DFT results

aqueous [CrCl2(H2O)3], square pyramidal, quintet
functional: ωB97M-V/SMD//B3LYP-D4 with no outer waters
intrinsic atomic orbital (IAO) charge of the Cr atom: 1.13 e
mean IAO partial charge on the Cl ligands: -0.73 e
average IAO charge per water ligand: 0.11 e
maximum hydrogen IAO charge: 0.436 e
atomic spin population of chromium: 3.89

aqueous [Cr(OH)3(H2O)3], octahedral, quartet
functional: ωB97M-V/SMD//B3LYP-D4 with no outer waters
intrinsic atomic orbital (IAO) charge of the Cr atom: 1.50 e
mean IAO charge of the hydroxo ligands: -0.63 e
average IAO charge per water ligand: 0.13 e
maximum hydrogen IAO charge: 0.433 e
atomic spin population of chromium: 2.89

aqueous [Cr(NH3)2(OH)(H2O)3]²⁺, octahedral, quartet
functional: ωB97M-V/SMD//B3LYP-D4 with no outer waters
intrinsic atomic orbital (IAO) charge of the Cr atom: 1.51 e
avg. IAO charge per bound NH3: 0.27 e
average IAO charge per water ligand: 0.17 e
net charge of the coordinated OH group in the intrinsic atomic orbital basis: -0.55 e
maximum hydrogen IAO charge: 0.445 e
atomic spin population of chromium: 2.96

aqueous [CrF5(OH)], octahedral, singlet
functional: ωB97M-V/SMD//B3LYP-D4 with no outer waters
intrinsic atomic orbital (IAO) charge of the Cr atom: 1.76 e
mean IAO partial charge on the F ligands: -0.39 e
net charge of the coordinated OH group in the intrinsic atomic orbital basis: 0.17 e
maximum hydrogen IAO charge: 0.500 e